DFT results

Li2InGaO4 (space group P-6m2) by GGA-PBE => calculated min. direct gap 2.033 eV